Computed values

## Ag3 Co4 Ir1 (P3m1), (11-20) slab, slab thickness = 5.3 Å
DFT (r2SCAN) results
DOS near E_F (about ±0.2 eV): 0.658 states/eV per atom
spin polarization around the Fermi energy: -47.61 %
largest single-site spin moment (m_max): 2.160 Bohr magnetons

## Ti2MoC2N (Imm2)
optB88-vdW results
calculated energy gap: 0.00 eV

## Co6PdPt3Ni6 (Fmm2)
DFT (r2SCAN) results
mean atomic volume: 12.0 Å3/atom

## Au1 Ba2 Mg1, (110) surface slab, roughly 8 angstroms thick, using the ordered phase's crystallographic axes, outermost gold atoms replaced by copper
rev-vdW-DF2 results
workfunction: 2.66 eV

## Ba2 In1 Pt2 (C2/c), (010) slab, slab thickness = 9.3 Å
DFT-PBEsol results
surface formation energy: 0.85 J/m^2

## Ge2 La2 O1 Y2 (I4/mmm), (100) slab, slab thickness = 9.1 Å
HISS results
workfunction: 3.10 eV

## Li1 P1 Sr1 (P-6m2), (11-20) slab, slab thickness = 8.5 Å
DFT (r2SCAN) results
valence band maximum below the vacuum level: 2.95 eV

## Ag2 Ge1 Hg1 S1 Te3 (Cm)
optPBE-vdW results
calculated electronic gap between occupied and empty levels: 0.070 eV

## Al1 Ni1 Sc2, (110) surface slab, ca. 9 Å thick, outermost aluminum exchanged for magnesium
DFT (r2SCAN) results
DOS near E_F (about ±0.2 eV): 0.825 states/eV per atom

## Sn4 Ti7 (R-3m)
DFT-PBEsol results
DOS near E_F (about ±0.4 eV): 1.025 states/eV per atom
isotropic shear modulus μ (Hill approximation): 36.82 GPa
Young's modulus (Voigt–Reuss–Hill average): 99.89 GPa
stiffness matrix element C11: 181.2 GPa
stiffness matrix element C12: 86.09 GPa
stiffness matrix element C13: 64.83 GPa

## H6 K2 Mn1 (Fm-3m), (110) slab, slab thickness = 5.7 Å
DFT-PBEsol results
surface formation energy: 0.19 J/m^2

## Ge1 Ta2 (I4/mcm), (101) slab, slab thickness = 10.0 Å
r2SCAN+D3(BJ) results
surface formation energy: 2.65 J/m^2

## Fe1 Mn4 Ni5 (C2/m), (110) slab, slab thickness = 7.7 Å
DFT (r2SCAN) results
DOS near E_F (about ±0.2 eV): 0.352 states/eV per atom
spin polarization around the Fermi energy: -20.51 %
largest single-site spin moment (m_max): 4.089 Bohr magnetons

## B1 C2 La1 Y1 (I4mm), (100) slab, slab thickness = 7.5 Å
DFT-PBEsol results
DOS near E_F (about ±0.2 eV): 0.504 states/eV per atom

## Cu2ZnSnS4 (Pmn21), Se substituting for S (site 1 of 3), 1 in 16
DFT-PBEsol results
calculated largest spacing between adjacent energy levels near the Fermi level: 0.571 eV
calculated electronic gap between occupied and empty levels: 0.000 eV

## Ba1 Ga4 Pd3 (P4/mmm), Au replacing Pd (Au_{Pd}) (8-fold site), with 16.7% gold
HSE03 results
DOS near E_F (about ±0.4 eV): 0.365 states/eV per atom

## Hf4C3S (R-3m), neutral H interstitial, 32-atom cell
r2SCAN+D3(BJ) results
DOS near E_F (about ±0.4 eV): 0.235 states/eV per atom

## Ca2 Ga1 Sr1 (P4/mmm), (110) slab, slab thickness = 7.9 Å
DFT (r2SCAN) results
DOS near E_F (about ±0.2 eV): 0.889 states/eV per atom

## Ti2CF2 MXene, 2D sheet, 2L
r2SCAN+D3(BJ) results
workfunction: 4.62 eV

## TlAlSe2 (I4/mcm)
GW (G0W0 from HSE06) results
calculated energy gap: 1.29 eV

## O4 Pu1 Sr1 (R-3m)
PBEsol+U results
remark: doubtful
DOS near E_F (about ±0.4 eV): 0.321 states/eV per atom
spin polarization around the Fermi energy: 85.94 %

## Ba3Ta2O7 (I4/mmm), neutral Ta vacancy, 24-atom cell
hybrid DFT (HSE06) results
DOS near E_F (about ±0.4 eV): 0.287 states/eV per atom

## Nb6WIr (Amm2), neutral W-on-Ir antisite, 32-atom cell, from the pure elements
r2SCAN+SOC results
remark: doubtful: it includes the strain energy of another functional's geometry
defect formation energy: 1.71 eV

## C4 Fe1 K2 O4 (Fddd), Rh replacing Fe (Rh_{Fe}), on 1 of 4 sublattice sites
r2SCAN+rVV10 results
calculated largest spacing between adjacent energy levels near the Fermi level: 2.467 eV
calculated electronic gap between occupied and empty levels: 0.000 eV

## Mn1 O6 Ti2 Zn1 (R3), Cd replacing Zn (Cd_{Zn}), on 1 of 4 sublattice sites
HSEsol results
calculated largest spacing between adjacent energy levels near the Fermi level: 3.174 eV
calculated electronic gap between occupied and empty levels: 3.174 eV
total magnetization of the cell: 20 Bohr magnetons
largest single-site spin moment (m_max): 4.536 Bohr magnetons

## Ag3 Au2 Cu2 (Cmmm), (100) slab, slab thickness = 10.2 Å
PET-OMAD-S (machine-learned potential) results
surface formation energy: 1.25 J/m^2

## B1 Te4 Zr4 (C2/m)
DFT (r2SCAN) results
DOS near E_F (about ±0.4 eV): 0.339 states/eV per atom

## Au1 Ba1 Ga2 Mg1 (Imm2), (100) slab, slab thickness = 6.7 Å
DFT-PBEsol results
remark: doubtful
DOS near E_F (about ±0.2 eV): 0.633 states/eV per atom

## Ag1 Co2 Sc5 (Fmmm), Pd replacing Ag (Pd_{Ag}), on 1 of 4 sublattice sites
DFT (r2SCAN) results
DOS near E_F (about ±0.4 eV): 0.935 states/eV per atom

## Ge1 Hf1 Nb2, (001) surface slab, roughly 8 angstroms thick, using the ordered phase's crystallographic axes, outermost niobium atoms replaced by zirconium
DFT (r2SCAN) results
DOS near E_F (about ±0.2 eV): 0.979 states/eV per atom

## Ag3 Cu1 (P4/nmm)
TPSS results
DOS near E_F (about ±0.4 eV): 0.288 states/eV per atom

## As1 Ba2 Mg1 Sb1 (Cmc21), (100) slab, slab thickness = 9.5 Å
BLYP results
remark: doubtful: it includes the strain energy of another functional's geometry
surface formation energy: 0.60 J/m^2